DFT results

hydroxylated (-111) surface of monoclinic HfO2 with 2.3 terminal OH/nm² and 2.3 bridging OH/nm², band of the symmetric Si-C stretch of CH3 bonded to Si (one mode per cell) at the reacting site after the step O-H* + SiMe3(NMe2) → O-SiMe3* + HNMe2, cell area 1.3 nm² | DFT-PBEsol (remark: not checked against measurements; the product may have lower forms) | IIR per cell (E ⊥ surface) 0.2 km/mol
clean 2×1-reconstructed Si(001) surface, band of the scissor of SiH2 bonded to two Si (mixed with the scissor of SiH2 bonded to Si; one mode per cell) at the reacting site after the step Si2H6(g) → Si2H5* + H* (at the two atoms of one dimer (bare Si and bare Si)), cell area 2.4 nm² | rev-vdW-DF2 (remark: not checked against measurements; the product may have lower forms) | IIR per cell (E ⊥ surface) 41 km/mol